Formula & Case & Functional & R(P-Ge) in the transition-state geometry, new bond [Å] & R(Si-Ge) in the transition-state geometry, new bond [Å] & Transition-state interatomic distance of the P–Si bond broken in the reaction [Å] & Minimum possible magnitude of the imaginary frequency at the saddle point [cm^-1] \\
\hline
otherwise H-covered Ge(110) & reaction P(SiH3)3(g) → P(SiH3)2* + SiH3* (dissociative adsorption) at two bonded surface atoms (bare Ge and bare Ge), 1.36 nm² cell & r²SCAN+rVV10 & 2.39 & 2.70 & 2.48 & 145 \\